Calculated properties

triclinic Ag2Cd2In2TeSe5 (P1) | r²SCAN (remark: doubtful: the gap is so narrow that the bands may be inverted) | harmonic mean of the directional hole effective masses: 0.126 m0
rhombohedral HgAl4As4S (R3m) | GGA-PBEsol | harmonic mean of the directional hole effective masses: 0.222 m0
rhombohedral BaSrBiTaO6 (R3) | SG4 (remark: doubtful) | harmonic mean of the directional hole effective masses: 0.540 m0
cubic BaSrGa4O8 (F-43m) | GGA-PBEsol | harmonic mean of the directional hole effective masses: 2.155 m0 | VRH shear modulus G: 23.43 GPa | Hill-averaged Young's modulus: 66.57 GPa | highest phonon frequency at q = 0 for the cell used in the calculation: 703.3 cm⁻¹ | VRH Poisson's ratio: 0.421
tetragonal Cu6TaVTe8 (P-4m2) | r²SCAN | harmonic mean of the directional hole effective masses: 0.428 m0
trigonal GeSn2Se2Te (P3m1) | BEEF-vdW (remark: doubtful) | harmonic mean of the directional hole effective masses: 0.216 m0
BaC2N2Se2 (C2/c) | GGA-PBEsol (remark: doubtful) | harmonic mean of the directional hole effective masses: 2.347 m0
tetragonal CsMg2Cd2As3 (P4mm) | AK13 | harmonic mean of the directional hole effective masses: 0.733 m0